DFT results

According to r²SCAN, an ordered alloy with Pt substituting for 1 of 16 Mo atoms in Mo (molybdenum) (Im-3m, No. 229) (Mo15Pt (Pm-3m), neutral cell) (remark: good to about 1 Å³) has a volume difference from the pure host crystal per platinum atom of -0.1 Å3.